With DFT-PBE, we obtain for La2CuZn5 in Amm2 a shear modulus μ of 22 GPa and a tensile modulus of 58 GPa.